Simulation summary

| Crystal | Symmetry | System | Theory | Remark | Result |
|---|---|---|---|---|---|
| intermetallic Be₆NiZn | R3̄m, #166 | - | r²SCAN+rVV10 | - | electronic density of states near the Fermi level (within about 0.2 eV) 0.184 states/eV per atom |
| strontium bismuth fluoride (Sr₂BiF₂) | I4/mmm, #139 | - | r²SCAN | - | electronic density of states near the Fermi level (within about 0.2 eV) 0.143 states/eV per atom |
| intermetallic MoCu | P4/mmm, #123 | - | LDA | - | electronic density of states near the Fermi level (within about 0.2 eV) 0.664 states/eV per atom; mean Fermi speed 5.875 10⁵ m/s |
| (101̄0) intermetallic La₃Pt₂CuIn₃ surface | P6̄2m, #189 | 13.3 Å film | PBEsol | - | electronic density of states near the Fermi level (within about 0.2 eV) 0.747 states/eV per atom |
| Sr2Cu | I4/mmm | (101) surface, 11.0 Å film | r²SCAN+D3(BJ) | - | electronic density of states near the Fermi level (within about 0.2 eV) 0.797 states/eV per atom |
| CoCuAl | P21/m | (100) surface, 15.4 Å film | PBEsol+SOC | - | electronic density of states near the Fermi level (within about 0.2 eV) 0.869 states/eV per atom; highest spin moment of any atom 1.405 μB; maximum absolute local orbital moment 0.105 μB |
| MgIn2 | P-62m | (10-10) surface, 9.7 Å film | SG4 | doubtful | electronic density of states near the Fermi level (within about 0.2 eV) 0.565 states/eV per atom |
| intermetallic ScIrGa₂ | - | (110) thin film, about 8 Å thick (on the ordered crystal's own axes), with Hf for the outermost Sc | LDA | - | electronic density of states near the Fermi level (within about 0.2 eV) 0.500 states/eV per atom |
| (101) intermetallic PtCu₄ surface | I4/mmm, #139 | 10.8 Å film | r²SCAN+SOC | - | electronic density of states near the Fermi level (within about 0.2 eV) 0.397 states/eV per atom |
| scandium vanadium boride (ScV₂B₆) | P6/mmm, #191 | (101̄0) surface plane, 13.6 Å film | HSEsol | - | electronic density of states near the Fermi level (within about 0.2 eV) 0.181 states/eV per atom |
| barium strontium copper germanide (BaSrCuGe) | R3m, #160 | (112̄0) surface plane, 6.5 Å film | PBEsol | - | electronic density of states near the Fermi level (within about 0.2 eV) 0.650 states/eV per atom |
| (112̄0) intermetallic Ca₄La surface | R3̄m, #166 | 7.6 Å film | r²SCAN+SOC | - | electronic density of states near the Fermi level (within about 0.2 eV) 1.228 states/eV per atom |
| MoPd2Si3 | Pmc21 | (010) surface, 18.3 Å film | r²SCAN | - | electronic density of states near the Fermi level (within about 0.2 eV) 0.354 states/eV per atom |
| titanium telluride (Ti₃Te) | Pm3̄m, #221 | (111) surface plane, 11.8 Å film | r²SCAN | - | electronic density of states near the Fermi level (within about 0.2 eV) 1.015 states/eV per atom |
| Pd2AuBi4 | R-3m | - | HSE06 | - | electronic density of states near the Fermi level (within about 0.2 eV) 0.338 states/eV per atom |
| intermetallic WNi₃Zn₂ | P4/mmm, #123 | - | r²SCAN | - | electronic density of states near the Fermi level (within about 0.2 eV) 0.544 states/eV per atom |